First-principles data

| Crystal | Space group | System | Theory | Remark | Formation energy [eV] |
|---|---|---|---|---|---|
| Fe₃Pt | Pm3̄n, cubic | neutral Pt monovacancy, 32-atom simulation cell, Fe-rich chemical potentials | r2SCAN+rVV10 | - | 3.14 |
| Ti₄As₃ | I4̄3d, cubic | neutral interstitial Ti, 28-atom simulation cell, As-rich chemical potentials | PET-OMat-S (machine-learned potential) | - | 4.78 |
| Ti₂WGe₂ | P4/mbm, tetragonal | neutral H at an interstitial site, 30-atom supercell, elemental reference states | DFT-PBEsol | - | -0.48 |
| Ca5Mg4Y | P4/mmm | neutral Y vacancy, 40-atom cell, from the pure elements | SevenNet-l3i5 (machine-learned potential) | - | 0.32 |
| In4GaAl2N7 | Cm | neutral In vacancy (site 4 of 4), 28-atom cell, from the pure elements | r2SCAN+rVV10 | - | 6.18 |
| Ba2RuAlO6 | R-3m | neutral Ru-on-Al antisite (site 2 of 2), 40-atom cell, from the pure elements | r2SCAN+D3(BJ) | not the ground state | 5.44 |
| Sr₈Pd₅Au | I4̄, tetragonal | neutral interstitial Au, 28-atom supercell, elemental reference states | hybrid DFT (HSE06) | doubtful: it includes the strain energy of another functional's geometry | -0.35 |
| Hf2ZrS4Te2 | P-3m1 | neutral Te vacancy, 36-atom cell, from the pure elements | MS-PBEl | doubtful: it includes the strain energy of another functional's geometry | 2.71 |
| CaLa₃Se₄ | Pm3̄m, cubic | neutral Se monovacancy (next to 6 La), 32-atom supercell, elemental reference states | PET-MAD-S 1.6 (machine-learned potential) | - | 4.98 |
| Sr2PbO4-type cadmium stannate | - | neutral interstitial Sn, 28-atom supercell, elemental reference states | hybrid DFT (HSE06) | doubtful: it includes the strain energy of another functional's geometry | 6.24 |
| CrN₂ (chromium dinitride) | P6₃/mmc, hexagonal | neutral O at an interstitial site, 54-atom simulation cell, N-rich chemical potentials | hybrid DFT (HSE06) | doubtful: it includes the strain energy of another functional's geometry | 5.37 |
| CoTeBr | C2/m, monoclinic | neutral antisite Co on the Te sublattice, 36-atom supercell, elemental reference states | PET-OMat-S (machine-learned potential) | doubtful: it includes the strain energy of another functional's geometry | 2.72 |
| GaSeS | P1 | neutral Se vacancy (2-fold site), 36-atom cell, from the pure elements | r2SCAN+D3(BJ) | doubtful: it includes the strain energy of another functional's geometry | 0.91 |
| Ga₂AsSb | P1, triclinic | neutral Sb monovacancy (site 4 of 4), 48-atom supercell, elemental reference states | optB88-vdW | doubtful: it includes the strain energy of another functional's geometry | 1.34 |
| In₃Ga₅Sb₈ | P4̄m2, tetragonal | neutral In monovacancy (site 1 of 2), 32-atom supercell, elemental reference states | hybrid DFT (HSE06) | doubtful: it includes the strain energy of another functional's geometry | 2.99 |
| K2NaInBr4 | P2/m | neutral Na vacancy, 32-atom cell, from the pure elements | hybrid DFT (HSE06) | doubtful: it includes the strain energy of another functional's geometry | 3.35 |